First-principles data

monoclinic HfO2, vacancy-fluorine pair (V_O–F_O), charge -2, spin 1/2, on the O site with 4 Hf at a mean 2.20 Å and the O site with 3 Hf at a mean 2.08 Å, about C1 symmetry, nucleus: O with 3 Hf at 2.02 to 2.11 Å, 3.63 Å from the atom with the most spin / HSE06 hybrid DFT / p-projected spin magnetization within the atom's PAW sphere: 0.007 electrons
anatase (TiO2), copper-for-titanium substitution (Cu_Ti), charge +2, spin 5/2, about Cs symmetry, nucleus: O with 3 Ti at 1.91 to 2.03 Å, 3.88 Å from the atom with the most spin, mean of 2 alike / HSE06 hybrid DFT (remark: a lower, rearranged state exists) / p-projected spin magnetization within the atom's PAW sphere: 0.045 electrons
quartz (SiO2) (P3221), nitrogen at an interstitial site (N_i), charge -2, spin 1/2, about C1 symmetry, nucleus: N with 2 Si at 1.73 to 1.76 Å, part of the defect and with the most spin / HSE06 hybrid DFT (remark: this charge is never the stable one) / p-projected spin magnetization within the atom's PAW sphere: 0.475 electrons
wurtzite GaN (P63mc), germanium-for-nitrogen substitution (Ge_N), charge +1, spin 1, about C3v symmetry, nucleus: N with 4 Ga at 1.92 to 1.97 Å, 3.24 Å from the atom with the most spin, mean of 6 alike / HSE06 hybrid DFT / p-projected spin magnetization within the atom's PAW sphere: 0.058 electrons